Calculated properties

[DFT-PBEsol] CuBe2 in #227, r2SCAN-optimized geometry: ballistic conductance per area (across the (001) plane) = 0.574 ×10¹⁵ S/m², ballistic conductance per area (across the (110) plane) = 0.561 ×10¹⁵ S/m², ballistic conductance per area (across the (111) plane) = 0.553 ×10¹⁵ S/m²
[DFT-HSE06] Mg3Au in #165, r2SCAN-optimized geometry: ballistic conductance per area (across the (0001) plane) = 0.402 ×10¹⁵ S/m², ballistic conductance per area (across the (10-10) plane) = 0.483 ×10¹⁵ S/m², ballistic conductance per area (across the (11-20) plane) = 0.498 ×10¹⁵ S/m², ballistic conductance per area (across the (10-11) plane) = 0.470 ×10¹⁵ S/m²